formula	symmetry	system	functional	result
MnRhCd2	Fm-3m	at 3 GPa	PBE	density of electronic states g(E) within roughly 0.2 eV on either side of the Fermi level 0.623 states/eV per atom; Fermi-surface average of v<sub>F</sub> 4.574 10⁵ m/s; DOS spin polarization near E<sub>F</sub> -28.81 %; maximum site-projected spin moment 3.678 μ_B
GeLa<sub>2</sub>NiO<sub>6</sub>	P4/mmm	-	AM05	density of electronic states g(E) within roughly 0.2 eV on either side of the Fermi level 0.139 states/eV per atom; DOS spin polarization near E<sub>F</sub> -20.94 %
CsMoO<sub>3</sub>	Pm-3m	with the lattice vectors of CsMoF<sub>3</sub>	PBEsol	density of electronic states g(E) within roughly 0.2 eV on either side of the Fermi level 0.306 states/eV per atom; maximum site-projected spin moment 0.000 μ_B
AsCu<sub>2</sub>GeP	P4mm	-	revPBE	density of electronic states g(E) within roughly 0.2 eV on either side of the Fermi level 0.336 states/eV per atom
Nb<sub>6</sub>PdPt	P4/mmm	-	WC	density of electronic states g(E) within roughly 0.2 eV on either side of the Fermi level 1.008 states/eV per atom
metallic silver	C2/m	-	rVV10	density of electronic states g(E) within roughly 0.2 eV on either side of the Fermi level 0.277 states/eV per atom; Fermi-surface average of v<sub>F</sub> 13.86 10⁵ m/s
Al<sub>2</sub>Ba	Fd-3m	-	PBEsol	density of electronic states g(E) within roughly 0.2 eV on either side of the Fermi level 0.564 states/eV per atom; G<sub>VRH</sub> 33.70 GPa; Hill-averaged Young's modulus 81.51 GPa; elastic tensor component C<sub>11</sub> 90.48 GPa; elastic tensor component C<sub>12</sub> 24.91 GPa; elastic tensor component C<sub>44</sub> 34.32 GPa
Cu<sub>6</sub>Zn	R-3m	(0001)-plane biaxial strain: +1.5%	PBEsol	density of electronic states g(E) within roughly 0.2 eV on either side of the Fermi level 0.285 states/eV per atom; E<sub>strain</sub> 4.101 meV per atom; average in-plane normal stress (+ tensile, − compressive) 4.015 GPa